Computed values

compound & theory & remark & reaction enthalpy at 298 K [kJ/mol] & ΔrS at 298 K, 1 bar [J/(mol K)] \\
\hline
gas-phase reaction cyclo[C(CH2CH3)(SiCl3)CHCHCHCH] → EtCp + SiCl3 & PBE0-D3(BJ) & not checked against measurements & 282.6 & 201 \\